Simulation summary

NiPdGe<sub>2</sub> [Pmc2<sub>1</sub>]; DFT (r2SCAN); net magnetic moment 0.00 μB per atom
cubic perovskite SrPdH<sub>3</sub>; DFT (PBE); net magnetic moment 0.00 μB per atom
SrWO<sub>4</sub> [Cmcm]; DFT (PBE); net magnetic moment 0.00 μB per atom
KAgZnF<sub>4</sub> [I4mm]; hybrid DFT (HSE06); net magnetic moment 0.00 μB per atom